Within r2SCAN+rVV10, ordered W0.5Mo0.5Se1.75Te0.25 [Cm, monoclinic] (+1.5% biaxial (100) strain at constant perpendicular cell length) is found to have a mean nearest-neighbour distance of 2.552 Å, a minimum first-shell distance around Se of 2.526 Å and a first-shell Se bond distance (max.) of 2.554 Å.

Within GGA-PBE, Ga3BP3Sb [Pmm2, orthorhombic] (remark: doubtful) is found to have a near-Fermi-level density of states (DOS, window half-width ≈ 0.2 eV) of 0.071 states/eV per atom.

Within HSE06@PBE, an ultrathin sheet of As4P3Br3 (uniaxial strain εxx = +1.2%, x ∥ shortest lattice vector) is found to have a calculated lowest direct bandgap of 1.492 eV.

Within GGA-PBE, Ti2Ir3Pt3B2 [P4mm] (at 6 GPa) is found to have a near-Fermi-level density of states (DOS, window half-width ≈ 0.2 eV) of 0.501 states/eV per atom.

Within GGA-PBE, FeCoPd2 [Fm-3m] is found to have a total magnetic moment per atom of 1.4 μB/atom.

Measurements on Ge2InSbTe5 (trigonal, P-3m1) find a density of 6.4356 g/cm³ (X-ray density from lattice parameters). Ge2InSbTe5 [R3m, rhombohedral] was studied in r2SCAN+rVV10, where its D_calc equals 6.273 g/cm3, its mean nearest-neighbour distance equals 2.903 Å, its cell length a equals 4.223 Å, its unit cell dimension c equals 52.43 Å and its In-site bond length averaged over the 6 nearest neighbours equals 2.988 Å.

Within PBE+D3(BJ), ordered In0.25Ga0.75Te0.5Se0.5 [P3m1, trigonal] is found to have a mean atomic volume of 28 A^3/atom.

Within SevenNet-0 (machine-learned potential), ScCdInO4 [R3m, rhombohedral] is found to have a lowest ω_opt(Γ) (< 0 if imaginary) of 55.68 cm⁻¹.

As measured, Pt (Fm-3m) has a shear modulus of 61 GPa (fcc, commercial purity), a Young's modulus of 170 GPa (polycrystal, wire), a C11 of 346.7 GPa (cubic, single crystal) and a C12 of 251 GPa (cubic, single crystal, 298 K). Within GGA-PBEsol, Pt [Fm-3m, cubic] is found to have a near-Fermi-level density of states (DOS, window half-width ≈ 0.2 eV) of 1.790 states/eV per atom, a Fermi velocity averaged over the Fermi surface of 4.352 10⁵ m/s, a polycrystalline shear modulus in the Voigt-Reuss-Hill approximation of 70.18 GPa, an E_Hill of 194.9 GPa, a single-crystal elastic constant C11 of 363.8 GPa and a single-crystal elastic constant C12 of 256.0 GPa.

MgGeO2 [P4mm] was studied in rev-vdW-DF2 (remark: doubtful), where its harmonic mean of the directional hole effective masses equals 1.648 m0.

Ca6V3FeO12 [R32, rhombohedral] was studied in PBE+U, where its mean atomic volume equals 12 A^3/atom.

TmYAg2 [Fm-3m, cubic] ((111) plane strained biaxially by -1.5%) was studied in MACE-MPA-0 (machine-learned potential), where its elastic strain energy equals 4.318 meV/atom and its avg. in-plane stress (+ = tension) equals -1.989 GPa.

Within PBE+D3, LaBiAl2O6 [P42/mcm] (remark: doubtful: it includes the strain energy of another functional's geometry) is found to have a ΔEf of -2.7 eV per atom.

LuSi2NbO8 [I-4m2, tetragonal] ((001) plane strained biaxially by -3%) was studied in DFT-LDA, where its elastic strain energy equals 26.80 meV/atom and its avg. in-plane stress (+ = tension) equals -14.13 GPa.

CsSe2O6 [Fd-3m, cubic] was studied in r2SCAN+D4, where its ΔEf equals -0.8 eV per atom.

Within optB88-vdW, TaNbO5 [P21/m, monoclinic] ([001]–[010] shear strain: +2.25%) (remark: doubtful) is found to have a harmonic mean of the directional hole effective masses of 2.355 m0.